r2SCAN with HSE06 band edges run on Zn3BeS4 in I-42m, Al on Zn's site, site 4d at 0 0.5 0.25, in the growth that favours it most (remark: further charges may be stable) finished: formation energy (EF = Eg/2) = -0.06 eV
r2SCAN+rVV10 with HSE06 band edges run on Bi2GeSe4 in R-3m, vacant selenium site (Va_{Se}), Wyckoff 6c, x = 0, y = 0, z = 0.13, in the chemical potential limit that most favors the defect (remark: further charges may be stable) finished: formation energy (EF = Eg/2) = 0.91 eV
r2SCAN with HSE06 band edges run on RbNbO3 in P4mm, interstitial O, in the growth that favours it most (remark: further charges may be stable) finished: formation energy (EF = Eg/2) = 2.11 eV
r2SCAN with HSE06 band edges run on KTP-type RbTiO5P, vacant rubidium site (Va_{Rb}), Wyckoff position 4a at (0.11, 0.19, 0), chemical potentials most favourable to the defect (remark: further charges may be stable) finished: formation energy (EF = Eg/2) = 0.44 eV